Simulation summary

Formula	System	Method	Remark	Result
gaseous MnMe(CO)	name: carbonyl(methyl)manganese	binary-encounter-Bethe (BEB) theory on Hartree-Fock orbitals with an ωB97M-V threshold	not checked against measurements; Hartree-Fock's electronic state may differ from DFT's; a structure keeps a stray imaginary mode	total ionisation cross section σ_ion for 50 eV electrons 8.48 Å²; total ionisation cross section σ_ion for 70 eV electrons 9.10 Å²; total ionisation cross section σ_ion for 100 eV electrons 9.06 Å²; total ionisation cross section σ_ion for 200 eV electrons 7.55 Å²; total ionisation cross section σ_ion for 500 eV electrons 4.68 Å²; total ionisation cross section σ_ion for 1000 eV electrons 2.91 Å²
a shorted capacitor of tetragonal (P4mm) BaTiO3 (001) between RuO2-ended SrRuO3(001) electrodes	17 cation planes thick, ending in BaO, cubic perovskite SrRuO3 strained to fit the film, abrupt single-domain model, with Sr in place of all the outermost cations at its top interface, polarized toward the top interface	PBEsol on r²SCAN+rVV10 geometries	the same calculation in HSE06 missed its lab check; sensitive to spin; a band edge may be pinned at the Fermi level	electron SBH at the interface on the tail side of the polarization vector 0.78 eV; Φn (P pointing toward the interface) 0.13 eV; depth of the valence-band maximum below the electrode Fermi level (P away from the interface) 1.02 eV; Φp (P pointing toward the interface) 1.68 eV